DFT results

PBE0-D3(BJ) run on gas-phase reaction Al(C2H5)2(dmap) → Al(CH3N(CH2)CH2CH(CH3)O)(C2H5) + C2H6, dmap: 1-dimethylamino-2-propoxide (remark: not checked against measurements) finished: reaction enthalpy at 298 K = 95.4 kJ mol⁻¹, ΔrS(298 K, 1 bar) = 154 J/(mol K)
r2SCAN+rVV10 run on a Si dangling bond (backed by two N and one O) near the interface of Si2N2O on Si(001), 3.4 Å into the amorphous Si2N2O from interface 2, total charge 0, reaction: Si-H + HF → Si-F + H2 (remark: one path at one site in one model; the reactants have a lower arrangement; not checked against measurements) finished: Ea,fwd = 1.39 eV, reaction energy = -0.79 eV
HSE06 hybrid DFT run on InGaZnO4 (IGZO) in P2/m, fluorine interstitial (F_i), cation-ordered structure, total magnetic moment 3 μB for q = +2 and 2 μB for q = +1, metastable configuration at q = +1 (remark: the same atoms are lower as another defect; the carrier changes its orbital on the way; from an extrapolated curve; such barriers missed their lab check, and real ones can be far lower) finished: classical activation energy for electron capture at charge +2, from the CC diagram = 0.42 eV, non-radiative electron-capture barrier by Marcus theory, starting from charge state +2 = 0.83 eV, nonradiative hole capture barrier in the Marcus approximation, charge state +1 before capture = 0.22 eV
B2GP-PLYP-D3(BJ)//ωB97X-D3(BJ) run on the gas-phase dissociative electron attachment e⁻ + AlMe2Et → AlMeEt + CH3⁻ (remark: not checked against measurements) finished: 0 K thermochemical threshold energy = 3.48 eV
CCSD(T)//ωB97X-D3(BJ) run on gas-phase reaction e + MnO2F → MnOF + O⁺ + 2e (remark: not checked against measurements; a large triples correction; a ground state's spin is unsure; spin-contaminated) finished: 0 K thermochemical threshold energy = 17.67 eV
r2SCAN-D4/SMD//B3LYP-D4 run on aqueous Si-N bond scission in Si(NHSiH3)3-NH2 (a cluster representing silicon nitride) by H3PO4 in the presence of H3O⁺, 1 M pre-complexed etchant, +3 explicit H2O, associative route (remark: this method missed its lab check; the change with temperature is unreliable; ωB97M-V's Si-N barriers are far below those from measured etch rates) finished: common logarithm of the transition-state theory (TST) rate per bond per second with 1 molar pre-associated etchant at 80 °C = 10.5, common logarithm of the transition-state theory (TST) rate per bond per second with 1 molar pre-associated etchant at 160 °C = 10.8
r2SCAN-D4/SMD//B3LYP-D4 with no outer waters run on the aqueous conversion of [Fe(C2H3O3)(H2O)4]²⁺ (octahedral, sextet, ligand bound by 1 alcohol O and 1 carboxyl O, protonated at carboxyl O) to [Fe(C2H4O3)(OH)(H2O)4]²⁺ (octahedral, sextet, ligand bound by 1 carboxyl O, protonated at alcohol O and carboxyl O), balanced by liquid water; ligand, in any protonation state: glycolate (remark: not checked against measurements) finished: ΔG⦵ at 25 °C = 15.7 kJ mol⁻¹
r2SCAN-D4/SMD//B3LYP-D4 run on aqueous Ga-Sb scission with H3PO4 as the etching species (GaCl2(H2O)-SbH2 cluster for GaSb), extra explicit H2O: 3, etchant: 1 mol/L, pathway: direct, no adduct (remark: this method missed its lab check; includes the metal's uptake of water; the metal may hold too few waters) finished: Gibbs free energy of association of the separated reactants into the reactant complex at 25 °C = 1.8 kJ mol⁻¹, free energy of activation for Ga–O bond formation with Ga–Sb bond cleavage and 2 hydrogen transfers at 25 °C, measured from the isolated reactants = 92.6 kJ mol⁻¹, Gibbs free energy of the product complex relative to the separated reactants at 25 °C = -0.6 kJ mol⁻¹